| Crystal | Space group | Functional | Result |
|---|---|---|---|
| Ca4GeSb | P4/mmm | r2SCAN | quadrupole coupling size (Ge) 3.76 MHz; highest NQR line (Ge) 0.626 MHz; field gradient Vzz (Sb) 0.40 ×10²¹ V/m²; field gradient's asymmetry (Sb) 0.00; quadrupole coupling size (Sb) 5.24 MHz; highest NQR line (Sb) 1.57 MHz |
| InRuTh | C2/m, monoclinic | r2SCAN | quadrupole coupling size (Ru) 221 MHz; highest NQR line (Ru) 62.9 MHz; field gradient Vzz (In) 11.0 ×10²¹ V/m²; field gradient's asymmetry (In) 0.87; quadrupole coupling size (In) 205 MHz; highest NQR line (In) 32.0 MHz |
| Ga3Au2IrZrHf2 | Amm2, orthorhombic | r2SCAN | quadrupole coupling size (Zr) 21.5 MHz; highest NQR line (Zr) 6.26 MHz |
| Al2Ag8Mg | C2/m, monoclinic | r2SCAN | quadrupole coupling size (Al) 2.09 MHz; highest NQR line (Al) 0.622 MHz |
| TmNi2Ge2 | I4/mmm | r2SCAN | quadrupole coupling size (Ge) 32.9 MHz; highest NQR line (Ge) 5.48 MHz |
| AlRh3La2Si4 | P-4m2, tetragonal | r2SCAN | quadrupole coupling size (Al) 4.74 MHz; highest NQR line (Al) 1.42 MHz |
| TiMnAl2 | Cmcm | r2SCAN | quadrupole coupling size (Mn) 33.3 MHz; highest NQR line (Mn) 9.00 MHz; field gradient Vzz (Al) 1.50 ×10²¹ V/m²; field gradient's asymmetry (Al) 0.01; quadrupole coupling size (Al) 5.33 MHz; highest NQR line (Al) 1.60 MHz |
| GaNb2S4 | Imm2 | r2SCAN | quadrupole coupling size (Nb) 33.4 MHz; highest NQR line (Nb) 5.56 MHz |
| Hf2MgNa2Te6 | C2/m, monoclinic | r2SCAN+rVV10 | quadrupole coupling size (Mg) 1.69 MHz; highest NQR line (Mg) 0.489 MHz; field gradient Vzz (Hf) -4.65 ×10²¹ V/m²; field gradient's asymmetry (Hf) 0.32; quadrupole coupling size (Hf) 379 MHz; highest NQR line (Hf) 80.3 MHz |
| Ru2SrGeP | I4mm, tetragonal | r2SCAN | quadrupole coupling size (Ru) 57.1 MHz; highest NQR line (Ru) 17.0 MHz; field gradient Vzz (Ge) 8.45 ×10²¹ V/m²; field gradient's asymmetry (Ge) 0.00; quadrupole coupling size (Ge) 40.1 MHz; highest NQR line (Ge) 6.68 MHz |
| CuZr4P | P4/mcc, tetragonal | r2SCAN | quadrupole coupling size (Cu) 16.3 MHz; highest NQR line (Cu) 8.14 MHz; field gradient Vzz (P) 7.88 ×10²¹ V/m²; field gradient's asymmetry (P) 0.00 |
| RbCsP3 | Fmmm, orthorhombic | r2SCAN+rVV10 | quadrupole coupling size (Rb) 12.6 MHz; highest NQR line (Rb) 6.38 MHz |
| LiKS | P63/mmc, hexagonal | r2SCAN | quadrupole coupling size (Li) 0.372 MHz; highest NQR line (Li) 0.186 MHz; field gradient Vzz (S) 1.33 ×10²¹ V/m²; field gradient's asymmetry (S) 0.00; quadrupole coupling size (S) 2.24 MHz; highest NQR line (S) 1.12 MHz |
| Sn2KCs2Br7 | I4/mmm, tetragonal | r2SCAN+rVV10 | quadrupole coupling size (K) 0.285 MHz; highest NQR line (K) 0.142 MHz; field gradient Vzz (Sn) -0.47 ×10²¹ V/m²; field gradient's asymmetry (Sn) 0.00 |
| VCrP2 | Pmc21 | r2SCAN | quadrupole coupling size (Cr) 3.14 MHz; highest NQR line (Cr) 1.64 MHz |
| Mg3NiAl3Si2 | P-62m | r2SCAN | quadrupole coupling size (Ni) 15.2 MHz; highest NQR line (Ni) 7.60 MHz; field gradient Vzz (Al) 0.91 ×10²¹ V/m²; field gradient's asymmetry (Al) 0.75; quadrupole coupling size (Al) 3.22 MHz; highest NQR line (Al) 0.888 MHz |